| Formula | Symmetry | Theory | Remark | Formation energy from the elements [eV atom⁻¹] | expt. |
|---|---|---|---|---|---|
| trigonal SrZrCO | #156 | MACE-MPA-0 (machine-learned potential) | - | -1.5 | - |
| tetragonal Sr3Zr2SnO9 | #123 | AM05 | doubtful: it includes the strain energy of another functional's geometry | -3.1 | - |
| orthorhombic GaAl2BN4 | #25 | MACE-MPA-0 (machine-learned potential) | - | -0.9 | - |
| tetragonal Ta2CuNiAl8 | #123 | SevenNet-l3i5 (machine-learned potential) | - | -0.1 | - |
| monoclinic Sn5Ge4Si | #8 | r2SCAN | - | 0.1 | - |
| WO3 | P-421m | RPBE | doubtful: it includes the strain energy of another functional's geometry | -2.0 | WO3 (P21/c): formation enthalpy -199 kcal/mol |
| KScSn2O6 | P4/mmm | r2SCAN | doubtful: it includes the strain energy of another functional's geometry | -2.1 | - |
| tetragonal GeSb2S4 | #119 | LDA | - | -0.3 | - |
| alpha-quartz SiO2 | P3221 | PBE+rVV10L | doubtful: it includes the strain energy of another functional's geometry | -2.8 | formation enthalpy -910.94 kJ/mol (alpha, 298 K) |
| trigonal In2NSb | #156 | r2SCAN | doubtful: it includes the strain energy of another functional's geometry | 0.2 | - |
| orthorhombic SrAl2HfO6 | #44 | revPBE | doubtful: it includes the strain energy of another functional's geometry | -2.9 | - |
| rhombohedral CoPdSi4 | #166 | PBE | - | -0.3 | - |
| GeSb2Se2Te2 | Imm2 | LDA | doubtful: it includes the strain energy of another functional's geometry | -0.1 | - |
| monoclinic CaTiCl5 | #15 | PBEsol | - | -1.9 | - |
| trigonal LiAgB2C2 | #164 | PET-OMat-S (machine-learned potential) | - | 0.0 | - |
| ScCrH2 | Pmmm | PBE | doubtful: it includes the strain energy of another functional's geometry | -0.1 | - |
| monoclinic In7AlP6Sb2 | #6 | PET-OMat-S (machine-learned potential) | - | -0.2 | - |
| monoclinic In2PAs | #5 | PBEsol | doubtful: it includes the strain energy of another functional's geometry | -0.2 | - |
| trigonal Ga4TeSe2S | #156 | PBE+D3(BJ) | - | -0.5 | - |
| rhombohedral Ti4VC5 | #166 | LAK | doubtful: it includes the strain energy of another functional's geometry | -0.9 | - |
| tetragonal Hg2Cd2O3S | #123 | MACE-MPA-0 (machine-learned potential) | - | -0.5 | - |
| hexagonal trivanadium silicide | #194 | rSCAN | doubtful: it includes the strain energy of another functional's geometry | -0.3 | V3Si (cubic, Pm-3n): formation enthalpy -154.9 kJ/mol |
| cubic SrTaSbO6 | #216 | LAK | - | -2.7 | - |
| tetragonal NaLiMnF4 | #91 | PBE+U | - | -3.0 | - |
| cubic Na2AgScF6 | #225 | PBEsol | - | -2.7 | - |
| cubic SrCaTiZrO6 | #216 | MACE-MPA-0 (machine-learned potential) | - | -3.3 | - |
| monoclinic Ga2GeSiO7 | #8 | PBEsol | - | -2.1 | - |
| cubic Pb2ScNbO6 | Fm-3m | PBEsol | - | -2.3 | - |
| rhombohedral GePb3C3Sn | #160 | PET-OMAD-S (machine-learned potential) | - | 1.1 | - |
| rhombohedral MoRe3S4Te4 | #160 | r2SCAN+SOC | doubtful: it includes the strain energy of another functional's geometry | -0.5 | - |
| orthorhombic Rb2CoSe2 | #72 | PBEsol | not the ground state | -0.7 | - |
| monoclinic Cs2PbSe3 | #12 | LDA | - | -0.8 | - |